Calculated properties

ωB97M-V//PBE0-D3(BJ) predicts that the gas-phase reaction MoCl5(NCMe) → MoCl5 + MeCN (NCMe: acetonitrile) (remark: this method missed its lab check) has a bond strength as the dissociation enthalpy at T = 298 K of 58.2 kJ mol⁻¹, a Gibbs energy change on reaction at 298 K and 1 bar of 14 kJ mol⁻¹, a Gibbs energy change on reaction at 500 K and 1 bar of -18 kJ mol⁻¹ and a Gibbs energy change on reaction at 700 K and 1 bar of -50 kJ mol⁻¹.

ωB97M(2)//PBE0-D3(BJ) gives the gas-phase reaction Ru(EtCp)Me(CO)2 → Ru(EtCp)(CO)2 + Me (remark: not checked against measurements) a bond strength as the dissociation enthalpy at T = 298 K of 246.9 kJ mol⁻¹.

CCSD(T)//PBE0-D3(BJ) gives the gas-phase reaction SnCl2(NH3) → SnCl2 + NH3 (remark: not checked against measurements) a bond strength as the dissociation enthalpy at T = 298 K of 85.5 kJ mol⁻¹.

ωB97M(2)//PBE0-D3(BJ) gives the gas-phase reaction Si(vinyl)F3 → SiF3 + vinyl (remark: not checked against measurements) a bond strength as the dissociation enthalpy at T = 298 K of 455.2 kJ mol⁻¹.

CCSD(T)//PBE0-D3(BJ) gives the gas-phase reaction VO(NH2)3 → VO(NH2)2 + NH2 (remark: not checked against measurements) a bond strength as the dissociation enthalpy at T = 298 K of 311.7 kJ mol⁻¹.

r²SCAN-D4//PBE0-D3(BJ) gives the gas-phase reaction As(tBu)Cl2 → AsCl2 + tBu a bond strength as the dissociation enthalpy at T = 298 K of 212.4 kJ mol⁻¹.

PBE0-D3(BJ) gives the gas-phase reaction Ti(NEtMe)(OMe)3 → Ti(NEtMe)(OMe)2 + OMe (remark: not checked against measurements) a bond strength as the dissociation enthalpy at T = 298 K of 378.0 kJ mol⁻¹ and a reaction entropy at a temperature of 298 K and a pressure of 1 bar of 160 J/(mol K).

r²SCAN-D4//PBE0-D3(BJ) gives the gas-phase reaction SnMe3(OMe) → SnMe3 + OMe (remark: not checked against measurements) a bond strength as the dissociation enthalpy at T = 298 K of 316.3 kJ mol⁻¹.

ωB97M-V//PBE0-D3(BJ) predicts that the gas-phase reaction W(OMe)5 → W(OMe)4 + OMe (remark: not checked against measurements) has a bond strength as the dissociation enthalpy at T = 298 K of 303.2 kJ mol⁻¹, a Gibbs energy change on reaction at 298 K and 1 bar of 256 kJ mol⁻¹, a Gibbs energy change on reaction at 500 K and 1 bar of 223 kJ mol⁻¹ and a Gibbs energy change on reaction at 700 K and 1 bar of 190 kJ mol⁻¹.

PBE0-D3(BJ) gives the gas-phase reaction Si(NMe2)3(NEtMe) → Si(NMe2)3 + NEtMe (remark: not checked against measurements) a bond strength as the dissociation enthalpy at T = 298 K of 390.1 kJ mol⁻¹ and a reaction entropy at a temperature of 298 K and a pressure of 1 bar of 228 J/(mol K).

CCSD(T)//PBE0-D3(BJ) gives the gas-phase reaction SnMe3(OEt) → SnMe3 + OEt (remark: not checked against measurements) a bond strength as the dissociation enthalpy at T = 298 K of 352.5 kJ mol⁻¹.

r²SCAN-D4//PBE0-D3(BJ) gives the gas-phase reaction SeH(CF3) → SeH + CF3 a bond strength as the dissociation enthalpy at T = 298 K of 254.2 kJ mol⁻¹.